Simulation summary

PBEsol run on O4 Sc2 Sr1 (Fd3̄m, No. 227), point defect V_Sc×, 56 atoms/cell (remark: doubtful: the moment doesn't fit the electron count, so bands are partly filled on this k-mesh) finished: cell spin magnetic moment = 2.383 Bohr magnetons, max. atomic spin moment m_s = 0.170 Bohr magnetons